crystal, space group, system, method, remark, VBM depth below vacuum [eV], expt.
WSe2, -, sheet, r²SCAN, -, 5.29, -
Bi2 In1 Sb1 Se3 Te3, Cm, "two-dimensional structure, 2L", LDA, doubtful, 5.42, -
S1 Se1 W1, -, "substitutional Cr on the W site in a sheet, 25% Cr doping", LAK, doubtful, 5.19, -
Mg1 O2 Zn1, C2/m, "(010) slab, t_film = 7.5 Å", r²SCAN, -, 4.91, -
Mo1 Se1 Te1, R3m, "two-dimensional structure, 2L", LDA, doubtful, 4.30, -
B1 N1, P-6m2, "two-dimensional structure, 1 layer thick", GGA-PBEsol, -, 6.00, -
Ga2 S1 Se1, R3m, "two-dimensional structure, 3L", HSE06@PBE, doubtful, 5.50, -
CuPt-ordered InAlP2, R3m, "(11-20) slab, t_film = 8.1 Å", HSE, -, 5.96, -
As2 Ga4 P1 Sb1, Cm, "(010) slab, t_film = 4.1 Å", GGA-PBE, -, 5.19, -
theta-Al2O3, C2/m, "(100) slab, t_film = 11.6 Å", WC, -, 7.07, -
Al1 As2 B3 P2, Cm, "(010) slab, t_film = 6.8 Å", LDA, -, 5.31, -
metacinnabar (HgS), -, "(110) slab, t_film = 4.2 Å", GGA-PBEsol, -, 5.52, HgS (phase not stated): ionisation energy 5.9 eV (photoelectric threshold)